DFT results

## TiNiC in P-62m
DFT-r2SCAN results
enthalpy of formation: -0.42 eV per atom

## monoclinic Mo2Co3Ir3 in Pm
DFT-r2SCAN results
enthalpy of formation: -0.15 eV per atom

## monoclinic C6H4N8O3 in C2/c
r2SCAN+rVV10 results
enthalpy of formation: 0.10 eV per atom

## rhombohedral YIr12B6 in R-3m
DFT-r2SCAN results
enthalpy of formation: -0.29 eV per atom

## TiVW in Imma
DFT-r2SCAN results
enthalpy of formation: 0.02 eV per atom

## monoclinic La2Zr3Sn4 in P21/c
DFT-r2SCAN results
enthalpy of formation: -0.78 eV per atom

## Sr3Zn4Ga2 in C2/m
DFT-r2SCAN results
enthalpy of formation: -0.31 eV per atom

## tetragonal LiAgCl2 in P-4m2
DFT-r2SCAN results
enthalpy of formation: -1.33 eV per atom

## tetragonal YTiGa in P4/nmm
DFT-r2SCAN results
enthalpy of formation: -0.50 eV per atom

## tetragonal Cs3Ca2At2Br5 in I4/mmm
r2SCAN+rVV10 results
enthalpy of formation: -2.07 eV per atom

## tetragonal RhPdPt6 in P4/mmm
DFT-r2SCAN results
enthalpy of formation: -0.03 eV per atom

## monoclinic La3Au8Al3 in C2/m
DFT-r2SCAN results
enthalpy of formation: -0.79 eV per atom

## VAl in Cmmm
DFT-r2SCAN results
enthalpy of formation: -0.31 eV per atom

## Li2HfPd2 in I4/mmm
DFT-r2SCAN results
enthalpy of formation: -0.54 eV per atom

## FrHgPo in Immm
r2SCAN+rVV10 results
enthalpy of formation: -0.63 eV per atom

## Y7O6F9 in C2
DFT-r2SCAN results
enthalpy of formation: -4.25 eV per atom

## monoclinic Rb2GeB4O9 in P21
DFT-r2SCAN results
enthalpy of formation: -2.43 eV per atom

## rock-salt EuSe
r2SCAN+rVV10 results
enthalpy of formation: -2.35 eV per atom
measured: formation enthalpy -392.4 kJ/mol, or -2.033 eV/atom (rock-salt, 298 K)

## trigonal KIrIO6 in P312
DFT-r2SCAN results
enthalpy of formation: -0.82 eV per atom

## orthorhombic LaMgPt in Pnma
DFT-r2SCAN results
enthalpy of formation: -0.95 eV per atom

## triclinic C26H24Cl2CoN8O10S2 in P-1
r2SCAN+rVV10 results
enthalpy of formation: -0.08 eV per atom

## La2Pd4Ge3Bi in P-4m2
DFT-r2SCAN results
enthalpy of formation: -0.80 eV per atom

## beta-Mn-type Pd3Ag2S
DFT-r2SCAN results
enthalpy of formation: -0.23 eV per atom

## Ca2AuIn in P4/mmm
DFT-r2SCAN results
enthalpy of formation: -0.69 eV per atom

## orthorhombic ScPtAg in Cmcm
DFT-r2SCAN results
enthalpy of formation: -0.82 eV per atom

## TeI4 in P-1
r2SCAN+rVV10 results
enthalpy of formation: -0.13 eV per atom
measured: TeI4 (phase not stated): formation enthalpy -35.9 kJ/mol (298.15 K, heat of solution)

## tetragonal ScMg2Rh in I4/mmm
DFT-r2SCAN results
enthalpy of formation: -0.49 eV per atom

## orthorhombic BaPtZn in Pnma
DFT-r2SCAN results
enthalpy of formation: -0.69 eV per atom

## CaRh2Al in P4/mmm
DFT-r2SCAN results
enthalpy of formation: -0.68 eV per atom

## tetragonal LaSc2Pd3 in P4/mmm
DFT-r2SCAN results
enthalpy of formation: -0.85 eV per atom

## tetragonal V5MoCr4 in P4/mmm
DFT-r2SCAN results
enthalpy of formation: 0.01 eV per atom

## trigonal PdRh2Te6 in P-31m
r2SCAN+rVV10 results
enthalpy of formation: -0.43 eV per atom